{"compound": "monoclinic AgWF8 (silver tungsten fluoride)", "space_group": "P21/m", "method": "r²SCAN+U", "density ρ [g/cm³]": 4.95}
{"compound": "rhombohedral Pr2O3 (praseodymium oxide)", "space_group": "R-3c", "method": "r2SCAN meta-GGA", "remark": "4f moments left out", "total magnetic moment per atom [μ_B/atom]": 0.00}
{"compound": "monoclinic Hg3Ga4Se9 (mercury gallium selenide)", "space_group": "C2", "method": "r²SCAN+rVV10", "theoretical minimum vertical gap between the valence and conduction bands [eV]": 1.11}
{"compound": "monoclinic TlICl4", "space_group": "C2/c", "method": "r2SCAN meta-GGA", "V/N [Å³ per atom]": 34.3}
{"compound": "Tl2ZnF4", "space_group": "I4/mmm", "method": "PBEsol, harmonic", "lowest non-acoustic phonon frequency at Γ using the PBEsol functional (negative values denote imaginary modes) [1/cm]": 33, "ω_max(Γ) (PBEsol, no NAC) [1/cm]": 385, "lowest phonon frequency at cell-doubling q-points (PBEsol, negative if imaginary) [1/cm]": -12, "ω_max (PBEsol phonons) [1/cm]": 469}
{"compound": "cotunnite-type SnCl2", "measured": "density = 3.95 g/cm³ (given as specific gravity), cohesive energy = 207.9 kcal/mol (atomization energy from thermochemical data)", "method": "r²SCAN+rVV10", "density ρ [g/cm³]": 4.01, "E_hull (compound itself excluded from the hull) [meV per atom]": -232, "E_coh per atom [eV per atom]": 3.25}
{"compound": "FeNbCl6", "space_group": "C2", "method": "r²SCAN+U", "formation energy [eV per atom]": -1.38}
{"compound": "orthorhombic La2SeS2", "space_group": "Pnma", "system": "gap: G0W0, wavelength: 589, thickness: 500", "method": "an independent-particle absorption spectrum (r²SCAN, shifted to G0W0's gap)", "theoretical blueshift of the optical absorption onset from the electronic band gap [eV]": 0.77, "refractive index at a wavelength of 589 nm": 2.78, "birefringence at 589 nm": 0.055}
{"compound": "orthorhombic RbInH2 (rubidium indium hydride)", "space_group": "Pmma", "method": "r2SCAN meta-GGA", "density ρ [g/cm³]": 3.68, "E_hull (compound itself excluded from the hull) [meV per atom]": 32, "E_coh per atom [eV per atom]": 2.16}
{"compound": "Eu3Pt7B2", "space_group": "R-3m", "method": "r2SCAN meta-GGA", "bulk modulus B0 [GPa]": 153}
{"compound": "orthorhombic BaFe2O2S2", "space_group": "Pmna", "system": "transition: Néel", "method": "r²SCAN fit to orders, mean field", "mean-field Néel temperature T_N from energy mapping [K]": 2347}
{"compound": "MgWN2", "space_group": "P63/mmc", "method": "r²SCAN+rVV10", "formation energy [eV per atom]": -1.14}
{"compound": "triclinic Gd4Zr3O12 (gadolinium zirconium oxide)", "space_group": "P-1", "method": "r2SCAN meta-GGA", "V/N [Å³ per atom]": 13.7}
{"compound": "hexagonal EuNb3S6 (europium niobium sulfide)", "space_group": "P6322", "method": "r2SCAN meta-GGA", "formation energy [eV per atom]": -1.60}
{"compound": "trigonal GaTeI", "space_group": "P3m1", "measured": "GaTeI (phase not stated): density = 4.75 g/cm³", "method": "r²SCAN+rVV10", "density ρ [g/cm³]": 5.16, "E_hull (compound itself excluded from the hull) [meV per atom]": 19, "E_coh per atom [eV per atom]": 2.80}
{"compound": "orthorhombic Ca3IrSi (calcium iridium silicide)", "space_group": "Pmc21", "method": "DFT (PBE)", "density ρ [g/cm³]": 4.40, "E_hull (compound itself excluded from the hull) [meV per atom]": 152, "E_coh per atom [eV per atom]": 3.88, "total density of states (TDOS) at EF [per eV per atom]": 0.84}
{"compound": "RbBrCl2", "space_group": "P6222", "method": "HSE06 hybrid DFT", "theoretical electronic band gap [eV]": 3.26}
{"compound": "tetragonal Tl2Cu3O4 (thallium copper oxide)", "space_group": "I4/mmm", "method": "rev-vdW-DF2", "V/N [Å³ per atom]": 17.2}
{"compound": "chalcopyrite CuGaS2", "space_group": "I-42d", "measured": "density = 4.35 g/cm³ (chalcopyrite)", "method": "r2SCAN meta-GGA", "density ρ [g/cm³]": 4.41, "E_hull (compound itself excluded from the hull) [meV per atom]": -68, "E_coh per atom [eV per atom]": 3.87}
{"compound": "tetragonal Ga2IrO6 (gallium iridium oxide)", "space_group": "P42/mnm", "method": "r2SCAN meta-GGA", "V/N [Å³ per atom]": 10.2}
{"compound": "Cs5Mn2O6", "space_group": "C2/m", "method": "r2SCAN meta-GGA", "total magnetic moment per atom [μ_B/atom]": 0.00}
{"compound": "orthorhombic NaMn2HO2", "space_group": "Cmc21", "method": "a study of an altermagnet's splitting in HSE06 (with r²SCAN's k-mesh correction)", "remark": "from a coarse k-mesh", "average altermagnetic spin splitting (HSE06) [eV]": 0.042}
{"compound": "monoclinic Dy2O3", "measured": "Dy2O3 (Ia-3): band gap = 5.0 eV", "method": "HSE06 hybrid DFT", "remark": "4f levels left out", "theoretical electronic band gap [eV]": 5.57}
{"compound": "ilmenite TiSnO3", "method": "HSE06 hybrid DFT", "theoretical minimum vertical gap between the valence and conduction bands [eV]": 2.35}
{"compound": "triclinic Hg5Al2I2Br6", "space_group": "P-1", "method": "r²SCAN+D4", "density ρ [g/cm³]": 5.90, "E_hull (compound itself excluded from the hull) [meV per atom]": -1}
{"compound": "tetragonal TlGaSe2 (thallium gallium selenide)", "space_group": "I4/mcm", "method": "HSE06 hybrid DFT", "theoretical minimum vertical gap between the valence and conduction bands [eV]": 1.03}
{"compound": "trigonal Be5Si5C6N2", "space_group": "P3m1", "method": "r2SCAN meta-GGA", "total magnetic moment per atom [μ_B/atom]": 0.00}
{"compound": "trigonal Hg2BF4", "space_group": "P-3m1", "method": "r2SCAN meta-GGA", "total magnetic moment per atom [μ_B/atom]": 0.00}
{"compound": "tetragonal CsCo2S2 (cesium cobalt sulfide)", "space_group": "I4/mmm", "system": "double counting: fixed, kelvin: 600", "method": "PBEsol+DMFT at 600 K with a fixed double counting", "magnetic-ion contribution to the states at the poorer edge of the DMFT gap (0 if there is no gap or a wide band sets it) [%]": 0.0, "mean long-time local moment on cobalt in dynamical mean-field theory [μB]": 1.4}
{"compound": "NaLiLa2O4", "space_group": "I-4m2", "method": "r2SCAN meta-GGA", "density ρ [g/cm³]": 4.77, "E_hull (compound itself excluded from the hull) [meV per atom]": 76, "E_coh per atom [eV per atom]": 5.63}
{"compound": "WC-type VN", "space_group": "P-6m2", "method": "PBEsol, harmonic", "lowest non-acoustic phonon frequency at Γ using the PBEsol functional (negative values denote imaginary modes) [1/cm]": 577, "ω_max(Γ) (PBEsol, no NAC) [1/cm]": 610, "lowest phonon frequency at cell-doubling q-points (PBEsol, negative if imaginary) [1/cm]": 298, "largest imaginary phonon frequency from PBEsol (shown as negative, 0 if none) [1/cm]": 0, "ω_max (PBEsol phonons) [1/cm]": 689, "centroid of the PBEsol phonon density of states [1/cm]": 483}
{"compound": "trigonal Cu2MgSe2 (copper magnesium selenide)", "space_group": "P-3m1", "method": "r²SCANh", "theoretical minimum vertical gap between the valence and conduction bands [eV]": 1.73, "density ρ [g/cm³]": 5.78, "E_hull (compound itself excluded from the hull) [meV per atom]": 37}